Simulation summary

## m-HfO$_{2}$(001) on a-SiO$_{2}$, Hf atom (bonded to 5 O at 1.95 to 2.12 Å; 2.1 Å from the defect's centre; 1.7 Å into the monoclinic HfO2 from the interface) at an O vacancy (charge +2; 3.5 Å into the monoclinic HfO2 from the interface) in a stack
HSE06 results
remark: one small model of the interface; atoms move off their sites; the defect has rebonded away from its first site
ground-state IAO charge of Hf: 1.56 e